rev-vdW-DF2 predicts that the band of the bend of OH bonded to Si (mixed with the Si-O stretch of OH bonded to Si; motion of the slab's own bonds; the lower in wavenumber of 2 such; one mode per cell) at the reacting site after the step O-Ru(C5H5)* + H2O → O-Ru(OH)* + CpH (earlier: RuCp2 binds at O-H and loses Cp as CpH) on (101) surface of α-cristobalite SiO₂ with 4.9 Q³ silanols/nm² (lateral cell size 1.6 nm²) (remark: not checked against measurements; the product may have lower forms) has an infrared intensity (per cell, field normal to the surface) of 66 km/mol.